compound	space group	system	method	remark	work function φ [eV]
BiSeY	#129	(100) facet, 6.3 Å thick layer	TASK	-	4.23
Nb4VC5	C2/m	(110) surface, 11.8 Å film	r2SCAN meta-GGA	-	3.54
AlInZr2	#119	(100) facet, 8.3 Å thick layer	r2SCAN meta-GGA	-	3.80
Ti4AuZnC2	P-6m2	(11-20) surface, 4.5 Å film	r2SCAN meta-GGA	-	3.53
GeHf2NiSi	#12	(010) facet, 7.7 Å thick layer	DFT (PBEsol)	-	4.40
Ag2CrO2	-	(10-10) surface slab, thickness ≈ 10 Å, Au substituted for the outermost Ag	HSE06 hybrid DFT	doubtful	5.11
NbPdSi	#62	(010) facet, 5.6 Å thick layer	DFT (PBEsol)	-	4.55
Ca3Ir2B	C2/c	(100) surface, 9.0 Å film	r2SCAN meta-GGA	-	3.09
AlCa2Ga3	#8	(010) facet, 4.5 Å thick layer	r2SCAN+D3(BJ)	-	3.75
CrW8	#139	(110) facet, 13.2 Å thick layer	DFT (PBEsol)	-	4.93
CoGa3Sc3Sn2	#189	(10-10) facet, 12.0 Å thick layer	DFT (PBEsol)	-	3.87
IrPt8	#139	(100) facet, 8.3 Å thick layer	DFT (PBEsol)	-	5.51
RhSc2Zn	#123	(110) facet, 6.8 Å thick layer	r2SCAN meta-GGA	-	3.73
HfTiAuCu	P4mm	(110) surface, 11.6 Å film	r2SCAN+SOC	-	4.43
Al2Os	#139	(001) facet, 16.6 Å thick layer	mTASK	-	2.62
Au2Nb	#191	(11-20) facet, 6.9 Å thick layer	DFT (PBEsol)	-	5.17
Ni3Au2CuSn6	P-31m	(10-10) surface, 12.2 Å film	DFT (PBEsol)	-	4.59
IrNi4Zn5	#123	(110) facet, 8.3 Å thick layer	DFT (PBEsol)	-	4.82
Pt7SnSb2	I4/mmm	(100) surface, 7.9 Å film	BEEF-vdW	-	4.86
Mg8Rh2Au	C2/m	(001) surface, 12.4 Å film	r2SCAN meta-GGA	-	3.08
Cu5Pd7	#12	(100) facet, 10.8 Å thick layer	HSE06 hybrid DFT	-	4.83
CaLa2Ni2	#65	(100) facet, 6.2 Å thick layer	DFT-LDA	-	3.04
AsCoNi	#62	(010) facet, 3.5 Å thick layer	DFT (PBEsol)	-	4.66
Ir2PdGa3	P4/mmm	(110) surface, 8.2 Å film	r2SCAN meta-GGA	-	4.96
Al3Cu2Ru	#123	(101) facet, 14.2 Å thick layer	r2SCAN+rVV10	-	4.56
AuLa3Zn2	#123	(110) facet, 10.5 Å thick layer	r2SCAN+SOC	-	2.88
C2NTaTi2	#164	(10-10) facet, 10.6 Å thick layer	r2SCAN meta-GGA	-	4.11
Y4Au5In	P4/mmm	(110) surface, 7.5 Å film	DFT (PBEsol)	-	3.47
Y6In5Ga	Cmmm	(100) surface, 7.8 Å film	r2SCAN meta-GGA	-	3.78
Co5Ta	#65	(100) facet, 3.6 Å thick layer	HSE06 hybrid DFT	doubtful	4.14
InMgPt2	-	(100) surface slab, film thickness ca. 8 Å, Miller indices {110} in the underlying tetragonal lattice, Al substitution at the outermost In positions	DFT (PBEsol)	-	4.38
Co3Mn4Rh	#139	(100) facet, 6.1 Å thick layer	DFT (PBEsol)	-	4.78